DD-RSH-CAM gives gold at an interstitial site in zinc-blende GaAs (F-43m) a nearest-neighbor Au-Ga distance (charge state +1) of 2.52 Å and a nearest-neighbor Au-As distance (charge state -1) of 2.39 Å.